Calculated properties

corundum-type Ga2O3, Al_{i}, net charge +3 e / PBEsol / distance from Al to O (the 6 nearest O): 1.91 Å / stretching force constant between Al and O (the 6 nearest O): 4.5 eV/Å² / distance from Al to Ga (the 2 nearest Ga): 2.42 Å / stretching force constant between Al and Ga (the 2 nearest Ga): 9.3 eV/Å²